{"formula": "gallium nitride (GaN)", "case": "nearest-neighbor B_Ga–In_Ga pair, charge +1, C1 symmetry, local vibrational mode: the 9th highest of 9, in a phonon gap", "xc": "DFT (r2SCAN)", "fraction of the mode's kinetic energy on one N atom 1.55 Å from the defect B atom": 0.25, "mode kinetic energy fraction on the defect B": 0.20, "fraction of the mode's kinetic energy on one N atom 1.52 Å from the defect B atom": 0.18, "fraction of the mode's kinetic energy on one N atom 1.51 Å from the defect B atom": 0.17}
{"formula": "indium phosphide (InP)", "case": "nearest-neighbor Be_In–V_P pair, charge +2, C3v symmetry, local vibrational mode: the 3rd highest of 4 found about its light atoms, in a phonon gap", "xc": "DFT (r2SCAN)", "remark": "the defect has a further local mode, which wasn't calculated; further local modes may be missing", "mode kinetic energy fraction on the defect Be": 0.20, "maximum kinetic energy distribution (KED) fraction among the 3 phosphorus atoms 2.16 Å from the defect's beryllium": 0.18, "2nd highest kinetic energy distribution (KED) fraction among the 3 phosphorus atoms 2.16 Å from the defect's beryllium": 0.17, "fraction of the mode's kinetic energy on a P atom 2.16 Å from the defect's Be atom (3rd largest fraction among 3 such atoms)": 0.16}